Calculated properties

Compound & Space group & Case & Method & Remark & Result \\
\hline
NiAl(110) (clean surface) & - & surface Ni atom (bonded to 6 Al and 4 Ni, and to C of the adsorbate; 0.1 Å below the adsorbate-free surface's top heavy atom) beside intact adsorbed COS, surface coverage 1.08 nm⁻² & r²SCAN+rVV10 & at best metastable, as a reacted form is lower & min. Ni-Al bond distance 2.41 Å; longest Ni–Al bond 2.63 Å; shortest Ni–Ni bond length 2.78 Å; length of the longest nickel–nickel bond 2.90 Å; Ni–C bond length to the adsorbate 1.89 Å \\
perovskite-structured BaZrO3 & - & film with -2% equibiaxial strain in the (001) plane, I4/mcm symmetry, axes a_pc ≤ b_pc, monodomain, cell fully clamped, 0 K & DFT-PBEsol & not checked against measurements & out-of-plane dielectric constant between fields of ±1 MV/cm 60.3; electric-field-induced polarisation normal to the film plane at 1 MV/cm 5.25 μC/cm2; out-of-plane energy storage density at 1 MV/cm 2.59 J/cm³ \\
reaction Co(CO)2(NO)(OH2)(g) → Co(CO)(NO)(OH2)(g) + CO(g) & - & - & r²SCAN-D4//ωB97X-D3(BJ) & not checked against measurements & bond strength (BDE, 0 K) 1.60 eV \\
CuCl⁻ + H dissociation channel of electron attachment to an isolated CuHCl molecule & - & - & PBE0-D3(BJ)//ωB97X-D3(BJ) & not checked against measurements & thermochemical threshold E_th(0 K) 0.08 eV \\
gas-phase dissociation RuMe(CO)2⁺ → Ru(CO)2⁺ + CH3 & - & - & ωB97M-V//ωB97X-D3(BJ) & not checked against measurements & dissociation energy (T = 0 K) 2.38 eV \\
amorphous In-Ga-Zn-O (In:Ga:Zn = 1:3:6) & - & O vacancy (charge +1; the missing O was bonded to 2 Ga and 1 Zn; nearest metals Ga at 1.7 Å, Ga at 1.8 Å, Zn at 2.6 Å, Zn at 3.2 Å and Ga at 3.3 Å) & DFT-r2SCAN & not checked against measurements; a learned potential made the glass; this form is never the stable one in HSE06 & standard deviation of the full EPR spectrum due to In, Ga and H hyperfine splittings 42.0 mT; standard deviation of the complete electron paramagnetic resonance line shape from hyperfine coupling to all indium, gallium and hydrogen nuclei but the single largest contributor 26.9 mT; normalized participation ratio of the spin density (~150-atom cell) 0.059 \\
gaseous SeCl(NHMe)⁺ & - & doublet, cation of: chloro(methylamido)selenium & ωB97X-D3(BJ) & - & Hirshfeld charge q(Se) 0.54 e; Hirshfeld charge q(Cl) 0.12 e; Hirshfeld charge on the methylamido ligand 0.35 e; Hirshfeld spin population on the Se atom 0.48; Hirshfeld spin population on the Cl atom 0.08; Hirshfeld spin population on the methylamido ligand 0.44 \\
HI(a) + Cl(a) → HCl(a) + I(a) on Rh(111) & - & - & RPBE//rev-vdW-DF2 & not checked against measurements & energy change of the surface reaction, each species adsorbed on its own -0.55 eV \\
zinc blende GaN doped with 20.8% Sc on the cation sites & - & fully relaxed, single Ga38Sc10N48 SQS & DFT (LDA) & not checked against measurements & relative energy with respect to the wurtzite phase 38.1 meV per formula unit \\
one extra H2O molecule (intact or dissociated into two OH groups) in amorphous In-Ga-Zn-O (In:Ga:Zn = 3:1:1) & - & - & DFT-r2SCAN & a learned potential made the glass; not checked against measurements, and a related check on crystals missed & standard deviation over sites beside voids of the energy as two hydroxyls less that as the whole molecule 0.29 eV \\
TiOsGe & Ima2 & r2SCAN structure, axes c < a < b & r²SCAN with spin–orbit coupling + Boltzmann transport with a constant mean free path & not checked against measurements & relative resistivity change in a transverse magnetic field (orbital effect, averaged over three axes, B times mean free path of 100 T nm) 1.8 %; relative resistivity change in a transverse magnetic field (orbital effect, averaged over three axes, B times mean free path of 1000 T nm) 54 %; orbital Δρ_∥/ρ_0 averaged over three axes at Bℓ = 100 T·nm 0.48 %; orbital Δρ_∥/ρ_0 averaged over three axes at Bℓ = 1000 T·nm 11 % \\
Se_Sn point defect in unsupported puckered 2D SnSe & - & - & DFT-HSE06 & the same atoms are lower as another defect; not checked against measurements & E_f^0 referenced to solid selenium and α-tin 1.52 eV; E^f(q = 0) at the Sn-rich limit 2.31 eV; E^f(q = 0) at the Se-rich limit 0.73 eV \\
hexagonal wurtzite Al0.67Sc0.33N with a cation-site Be fraction of 4.17% and an anion-site O fraction of 4.17% & - & fully relaxed, single Al30Sc16Be2N46O2 SQS & DFT-r2SCAN & not checked against measurements & lattice constant a 3.265 Å; c-axis lattice parameter 4.984 Å \\
HfO2 (polar orthorhombic Pca2₁) doped with Eu on 6.25% of the cation sublattice and charge-balanced by vacancies on 1.56% of O sites & - & no applied stress, random alloy modelled by one Hf30Eu2O63 SQS, single-domain, axis convention: 1 the longest axis, 3 parallel to P on the fluorite-referenced branch & DFT (LDA) & not checked against measurements & piezoelectric coefficient d33 -2.9 pm/V; piezoelectric coefficient d31 -0.9 pm/V; piezoelectric coefficient d32 -2.1 pm/V; piezoelectric coefficient d15 -1.4 pm/V; piezoelectric coefficient d24 7.6 pm/V; effective thin-film piezoelectric constant d33,f, clamped in plane, along c -3.96 pm/V \\
gaseous SeH(OiPr) & - & name: hydrido(isopropoxo)selenium & CCSD(T)//ωB97X-D3(BJ) & not checked against measurements & vertical ionization energy 9.06 eV; adiabatic electron affinity 0.56 eV; vertical detachment energy (VDE) of the anion 2.13 eV \\
amorphous In-Ga-Zn-O (In:Ga:Zn = 1:4:1) & - & O atom (bonded to 1 In, 2 Ga and 1 Zn; 3.95 Å from the defect) at interstitial H (charge +1; as a hydroxyl; nearest metals In at 2.5 Å, In at 2.7 Å, Ga at 3.0 Å, In at 3.2 Å and In at 3.3 Å) & LAK on r²SCAN geometries & such values missed their lab check; a learned potential made the glass & nuclear quadrupole coupling constant C_Q of ¹⁷O 2.16 MHz \\
the reaction SiH3F* → SiH2F* + H* on Si-terminated NiSi2(111) & - & - & harmonic transition-state theory on rev-vdW-DF2 & this method missed its lab check on barriers & log10(k_1/s⁻¹), forward step, T = 200 °C 4.7; log10(k_1/s⁻¹), forward step, T = 300 °C 6.0; log10(k_1/s⁻¹), forward step, T = 400 °C 6.8; common logarithm of the rate constant of the back reaction in s⁻¹ per site, at 300 °C and unit coverages 0.9; log10 of the reaction probability per gas-surface collision at 300 °C -7.0 \\
Ruddlesden-Popper Sr3Ti2O7 with 1 Al for Ti and 1 Nb for Ti in 2 formula units & - & lowest arrangement found, stress-free, space group Amm2, the ideal Ruddlesden-Popper cell's axes a ≤ b & PBEsol on r²SCAN+rVV10 geometries & not checked against measurements & site-averaged aa component of the Sr Born effective charge tensor 2.45 e; bb component of the Born effective charge tensor averaged over Sr sites 2.45 e; Born effective charge along c averaged over all Sr ions 2.66 e; site-averaged aa component of the Ti Born effective charge tensor 7.07 e; bb component of the Born effective charge tensor averaged over Ti sites 7.07 e; Born effective charge along c averaged over all Ti ions 5.18 e \\
dehydrated a-SiO2 surface carrying free OH groups (1.4 per nm²) alongside strained, exposed Si atoms & - & N atom (bonded to 2 C and Hf, and to Si of the surface; one of 2 alike) of intact adsorbed HfCp(NMe2)3, surface coverage 0.69 nm⁻² & PBEsol ΔSCF on r²SCAN+rVV10 geometries & its lab check passed, but had no case like this; one small patch, and a learned potential made the glass; the surface is metastable, as it has a lower form; partly dissociated, with a bond stretched by over 18% & N 1s core-electron binding energy (CEBE) from the adsorbate-free substrate's vacuum level on a scale anchored to one measured line 405.04 eV \\
gaseous CoO(OH)2⁺ & - & triplet, rearranged, cation of: dihydroxooxocobalt & ωB97X-D3(BJ) & - & Hirshfeld charge q(Co) 0.75 e; Hirshfeld spin population on the Co atom 2.66 \\
TiN & Fm-3m & S trapped at a vacancy of Ti, S next to 2 N, including the vacancy's formation, S taken from H2S with release of H2, removed Ti referred to the pure element & RPBE on rescaled r²SCAN geometries & not checked against measurements & solution energy E_sol excluding zero-point energy 8.15 eV; ΔE_sol (with r2SCAN ZPE correction) 8.09 eV \\
gas-phase reaction [B(vinyl)Cl2]2 → 2 B(vinyl)Cl2 & - & - & ωB97M(2)//PBE0-D3(BJ) & not checked against measurements; the dimer is a loose pair & ΔH_diss at 298 K 14.3 kJ/mol \\
rhodium monosilicide & Pnma & Si-site Al & LAK + defect scattering theory & not checked against measurements; only the initial slope, as a whole at.% may add far less & isotropic average of the dilute-limit defect resistivity per at.% 24.9 μΩ cm per at.% \\
Rh_4/AlN(10-10) (clean surface) & - & lowest-energy structure found, unreacted with the surface & r²SCAN+rVV10 & this method missed its lab check; a larger cell may hold a lower, longer shape & cluster binding energy per atom vs. separated adatoms on the surface (positive = bound) 0.71 eV; energy cost of splitting off one atom as an isolated adatom 0.92 eV; per-atom energy with the bulk metal as zero 1.71 eV; mean adsorption energy per atom relative to free atoms (positive = exothermic) 4.08 eV; fragmentation energy into adsorbed clusters of 2 and 2 atoms 0.84 eV \\
t-phase ZrO2 (space group P42/nmc) with 12.5 cation% Al and 6.25 cation% W & - & fully relaxed, single Zr26Al4W2O64 SQS & DFT-HSE06 & the same calculation in r2SCAN+rVV10 missed its lab check; the tetragonal cell is distorted, and is tetragonal only on average & tr(ε^S)/3 (static, relative) 34.1; lowest principal low-frequency permittivity at constant strain, electronic plus ionic 18.8; second-largest principal static permittivity at constant strain 29.6; largest principal static dielectric constant at fixed strain 53.9 \\
RuO(CH2CHCHCH2)* → Ru(CH2CHCHCH2)* + O* on Ru(10-11) & - & - & rev-vdW-DF2 & - & transition-state Ru–O bond length for the bond being broken 2.35 Å; imaginary frequency of the transition state (magnitude, rigid slab) 141 cm-1; transition-state net Bader charge of the adsorbate -0.88 e; E_ZPE(TS) − E_ZPE(IS) -0.02 eV \\
the gas-phase ion-pair formation e⁻ + SiF3(O2CH) → SiF2(O2CH)⁺ + F⁻ + e⁻ & - & - & r²SCAN-D4//ωB97X-D3(BJ) & not checked against measurements & thermochemical threshold E_th(0 K) 10.72 eV \\
anatase (titanium(IV) oxide) & - & interstitial P & HSE06 + a hydrogenic model with r²SCAN's band mass & a lower state may be missing; an unsure finite-size correction; the host's gap is unsure; this method missed its lab check & (4+/5+) CTL above the VBM 3.57 eV; (4+/5+) CTL below the CBM 0.11 eV \\
non-polar orthorhombic (Pbcn) HfO2 & - & clamped to the polar phase's (001) plane at +2% biaxial strain, in its own lowest orientation & DFT (LDA) & not checked against measurements & short lattice constant of the pseudocubic cell 5.077 Å; second-longest pseudocubic lattice parameter 5.286 Å; max(a_pc, b_pc, c_pc) 5.470 Å \\
gas-phase reaction e + VO → V⁺ + O + 2e & - & - & CCSD(T)//ωB97X-D3(BJ) & not checked against measurements; a large triples correction & thermochemical threshold E_th(0 K) 13.35 eV \\
Cu & Fm-3m & jump of one solute Re atom into a neighboring Cu vacancy, 2.53 Å jump with fractional vector 0, 0.5, 0.5 & DFT-r2SCAN & not checked against measurements; not relaxed in its magnetic state & migration energy E_m 1.05 eV \\
gaseous Rh(acac)(chd) & - & name: (acetylacetonato)(1,3-cyclohexadiene)rhodium & PBE0-D3(BJ)//ωB97X-D3(BJ) & not checked against measurements & vertical ionization energy 7.13 eV; AIE 6.89 eV; adiabatic electron affinity 0.14 eV; vertical detachment energy (VDE) of the anion 0.82 eV \\